DFT results

Formula, Symmetry, Method, Atomic volume [A^3/atom]
AgAlSnS4, I-4, r2SCAN, 24.2